DFT results

When Rh2PtCu3 (space group Amm2) (+4.5% [100]/[010] shear strain) is calculated with GGA-PBEsol, the density of states within about 0.2 eV of the Fermi level is 1.157 states/eV per atom, the energy relative to the unstrained cell is 8.584 meV/atom and the shear stress is 4.842 GPa.
We ran r²SCAN on Mg2Cu3Ge (space group R-3m) and found that its density of states within about 0.2 eV of the Fermi level is 0.250 states/eV per atom, its Drude plasma energy (mean over directions) is 6.063 eV, its Drude plasma energy (in the basal plane) is 5.949 eV, its Drude plasma energy (along c) is 6.283 eV, its resistivity times mean free path, ρλ (mean over directions) is 12.91 10⁻¹⁶ Ω m² and its resistivity times mean free path, ρλ (in the basal plane) is 13.20 10⁻¹⁶ Ω m².
We ran HSE on ZrCuSi2 (space group P4/nmm) and found that its density of states within about 0.2 eV of the Fermi level is 0.321 states/eV per atom.
We ran GGA-PBEsol on BaInN (space group P4/nmm) and found that its density of states within about 0.2 eV of the Fermi level is 0.285 states/eV per atom, its shear modulus (Hill average) is 26.09 GPa, its Young's modulus (Hill average) is 67.34 GPa, its elastic constant C11 is 80.00 GPa, its elastic constant C12 is 29.54 GPa and its elastic constant C13 is 34.87 GPa.